With DFT (r2SCAN), we obtain for MgRhZn2O6 [R3] (at 5 GPa) a D(E) averaged from about 0.2 eV below to about 0.2 eV above EF of 0.696 states/eV per atom.
With hybrid DFT (HSE06), we obtain for fluorite-type PtSn2 (sheared by +4.5% between the [110] and [001] axes) a D(E) averaged from about 0.2 eV below to about 0.2 eV above EF of 0.280 states/eV per atom, a mean carrier speed at the Fermi energy of 10.17 10⁵ m/s, a strain energy per atom of 5.200 meV per atom and a shearing stress of 1.645 GPa.
With optPBE-vdW, we obtain for Ag2Co2In3Sb3 [P3m1] (keeping the In3Cu2Co2Sb3 lattice) a D(E) averaged from about 0.2 eV below to about 0.2 eV above EF of 0.530 states/eV per atom.
Calculations on AuCu4La [F-43m] with MGGAC yield a D(E) averaged from about 0.2 eV below to about 0.2 eV above EF of 0.457 states/eV per atom.
Calculations on NbPd8Ti [P4/m] (at a pressure of 2 GPa) with hybrid DFT (HSE06) yield a D(E) averaged from about 0.2 eV below to about 0.2 eV above EF of 0.617 states/eV per atom.
With optPBE-vdW, we obtain for NbPtSTe3 [P3m1] a D(E) averaged from about 0.2 eV below to about 0.2 eV above EF of 0.768 states/eV per atom.
With HSE12s, we obtain for NiTe2 [Cmcm] a D(E) averaged from about 0.2 eV below to about 0.2 eV above EF of 0.469 states/eV per atom.
Calculations on N2Y [Fm-3m] with DFT-PBEsol yield a D(E) averaged from about 0.2 eV below to about 0.2 eV above EF of 1.176 states/eV per atom and a mean carrier speed at the Fermi energy of 3.719 10⁵ m/s.
With SCAN+rVV10, we obtain for RhTa [P4/nmm] a D(E) averaged from about 0.2 eV below to about 0.2 eV above EF of 0.809 states/eV per atom and a mean carrier speed at the Fermi energy of 4.157 10⁵ m/s.
With WC, we obtain for Au4LaPb3 [P4/mmm] (remark: doubtful) a D(E) averaged from about 0.2 eV below to about 0.2 eV above EF of 0.369 states/eV per atom.
Calculations on MgVCo4Ga2 [P4/mmm] with MS0 (remark: doubtful) yield a D(E) averaged from about 0.2 eV below to about 0.2 eV above EF of 0.651 states/eV per atom, a degree of spin polarisation around EF of 20.09 % and a maximum local spin moment of 0.698 Bohr magnetons.
With DFT (r2SCAN), we obtain for GaIr3Mg2 [R-3m] a D(E) averaged from about 0.2 eV below to about 0.2 eV above EF of 0.807 states/eV per atom, a Hill-averaged shear modulus GH of 58.14 GPa, an E_VRH of 157.3 GPa, an elastic modulus C11 of 276.9 GPa, an elastic modulus C12 of 164.3 GPa and an elastic modulus C13 of 109.8 GPa.
Calculations on Fe3MnNiPd [Pm] with DFT (LDA) yield a D(E) averaged from about 0.2 eV below to about 0.2 eV above EF of 1.379 states/eV per atom, a degree of spin polarisation around EF of 13.86 % and a maximum local spin moment of 2.343 Bohr magnetons.
With DFT-PBEsol, we obtain for AlCo2Cu2GaTi2 [P-4m2] a D(E) averaged from about 0.2 eV below to about 0.2 eV above EF of 0.900 states/eV per atom.
Calculations on Cu4Pd5 [I4/mmm] (under biaxial strain of -1% in the (100) plane) with r2SCAN+SOC yield a D(E) averaged from about 0.2 eV below to about 0.2 eV above EF of 0.696 states/eV per atom.
Calculations on CHfSiW [R3m] with DFT (r2SCAN) (remark: doubtful: the average over energy may be far from the value at the Fermi level itself, and can even change the other way) yield a D(E) averaged from about 0.2 eV below to about 0.2 eV above EF of 0.249 states/eV per atom.
With DFT-PBEsol, we obtain for Al4Co5Ti [P4/mmm] ([110] axis strained uniaxially by +2%) a D(E) averaged from about 0.2 eV below to about 0.2 eV above EF of 0.517 states/eV per atom, a degree of spin polarisation around EF of 8.83 %, a maximum local spin moment of 0.275 Bohr magnetons, a strain energy per atom of 3.928 meV per atom and a σ_uniaxial (tensile > 0) of 5.876 GPa.
With HSE12+SOC, we obtain for Ga2NbV2 [P4/mbm] a D(E) averaged from about 0.2 eV below to about 0.2 eV above EF of 0.329 states/eV per atom.
With DFT-PBEsol, we obtain for ScSiSm [I4/mmm] (keeping the LuScSi lattice) a D(E) averaged from about 0.2 eV below to about 0.2 eV above EF of 3.798 states/eV per atom, a degree of spin polarisation around EF of 89.51 % and a maximum local spin moment of 5.454 Bohr magnetons.
With DFT (LDA), we obtain for BeFe2Si [Fm-3m] (keeping the CoFe2Si lattice) a D(E) averaged from about 0.2 eV below to about 0.2 eV above EF of 1.090 states/eV per atom, a mean carrier speed at the Fermi energy of 3.090 10⁵ m/s, a degree of spin polarisation around EF of -40.10 % and a maximum local spin moment of 0.503 Bohr magnetons.
With hybrid DFT (HSE06), we obtain for Hf3Pd [Pm-3n] a D(E) averaged from about 0.2 eV below to about 0.2 eV above EF of 0.831 states/eV per atom.
With HSE12s, we obtain for Ir3Pt4W [I4/mmm] a D(E) averaged from about 0.2 eV below to about 0.2 eV above EF of 0.724 states/eV per atom.
With DFT-PBEsol, we obtain for NbSi4Ti [F222] ([010] axis strained uniaxially by -3.6%) a D(E) averaged from about 0.2 eV below to about 0.2 eV above EF of 0.259 states/eV per atom, a strain energy per atom of 21.19 meV per atom and a σ_uniaxial (tensile > 0) of -13.72 GPa.
With DFT-PBEsol, we obtain for CoSi2 [Pnnm] a D(E) averaged from about 0.2 eV below to about 0.2 eV above EF of 0.406 states/eV per atom and a relative energy E_rel (reference: I4/mcm structure) of 168.1 meV per atom.
With BLYP, we obtain for MgPdAu6 [I4/mmm] (-2.4% biaxial strain in the (001) plane, other dimensions held) a D(E) averaged from about 0.2 eV below to about 0.2 eV above EF of 0.278 states/eV per atom.
Calculations on Re2Se3Te [P3m1] with LAK yield a D(E) averaged from about 0.2 eV below to about 0.2 eV above EF of 0.957 states/eV per atom.
With vdW-DF2, we obtain for Au2CuTe4Ti [I-42m] a D(E) averaged from about 0.2 eV below to about 0.2 eV above EF of 0.711 states/eV per atom.
Calculations on Ga2NiRu2 [I4mm] (keeping the Ru2NiAl2 lattice) with DFT (LDA) yield a D(E) averaged from about 0.2 eV below to about 0.2 eV above EF of 1.289 states/eV per atom.
With DFT (r2SCAN), we obtain for Ag2AlTi [P4/mmm] (keeping the TiCu2Al lattice) a D(E) averaged from about 0.2 eV below to about 0.2 eV above EF of 0.737 states/eV per atom and a mean carrier speed at the Fermi energy of 4.451 10⁵ m/s.
Calculations on AsS4Sc4 [I4/m] with DFT-PBEsol yield a D(E) averaged from about 0.2 eV below to about 0.2 eV above EF of 0.262 states/eV per atom.
Calculations on Cu2Ni5V [I4/mmm] (under biaxial strain of +2.4% in the (001) plane) with DFT (r2SCAN) yield a D(E) averaged from about 0.2 eV below to about 0.2 eV above EF of 0.603 states/eV per atom, a strain energy per atom of 6.924 meV per atom and an average in-plane stress (σxx + σyy)/2 (tensile > 0) of 4.110 GPa.
Calculations on C2LaRu [Cmcm] (sheared by +4.5% between the [001] and [100] axes) with BEEF-vdW yield a D(E) averaged from about 0.2 eV below to about 0.2 eV above EF of 0.525 states/eV per atom, a strain energy per atom of 9.257 meV per atom and a shearing stress of 4.530 GPa.